Simulation summary

1. Rh2ZnAl [P4/mmm]: hybrid DFT (HSE06) formation enthalpy -1.03 eV/atom
2. HgMg3S4 [P-4m2]: DFT-PBEsol cell volume per atom 23.2 Å³/atom
3. yttrium nickel mercury germanide (YNiHgGe2) [I-4m2]: DFT (r2SCAN) density 8.816 g/cc, mean nearest-neighbor separation 2.625 Å, cell parameter a 4.138 Å, length of lattice vector c 10.86 Å, average Ge-site bond length (5 nearest neighbors) 2.530 Å
4. barium silver phosphide (BaAgP) [P-6m2]: hybrid DFT (HSE06) theoretical minimum direct band gap 1.377 eV
5. AgTeF6 [Fm-3m], +2.4% equibiaxial strain in (111): DFT (r2SCAN) D(E) averaged from about 0.2 eV below to about 0.2 eV above E_F 0.181 states/eV per atom, total energy per atom referenced to zero strain 1.252 meV per atom, ⟨σ_∥⟩ (tension positive) 0.430 GPa
6. vanadium silver silicide (VAgSi2) [P4/mmm]: hybrid DFT (HSE06) theoretical E_g 0.00 eV
7. indium gallium aluminum phosphide (InGaAlP3) [P3m1], +0.5% equibiaxial strain in (0001): DD-RSH-CAM theoretical minimum direct band gap 1.929 eV
8. Sr2CuO2Cl [R-3m]: DD-PBE0 theoretical minimum direct band gap 5.216 eV
9. Au5InAl4 [P4/mmm]: DFT-PBEsol cell volume per atom 17.0 Å³/atom
10. Cd2ZnSeTe2 [P3m1]: PET-OMAD-S (machine-learned potential) polycrystalline shear modulus in the Voigt-Reuss-Hill approximation 16.49 GPa, Hill-averaged Young's modulus 44.10 GPa, elastic modulus C11 70.58 GPa, elastic modulus C12 32.07 GPa, elastic modulus C13 30.29 GPa, elastic modulus C33 80.07 GPa
11. AlAsO4 [Cmmm]: DFT (LDA) electron band mass 0.29 m₀
12. GaAl3N3As [P3m1]: DFT (r2SCAN) cell parameter a 3.311 Å, density 4.222 g/cc, mean nearest-neighbor separation 1.973 Å, minimum distance from N to its nearest neighbors 1.891 Å, longest center-to-vertex distance in the N coordination polyhedron 2.001 Å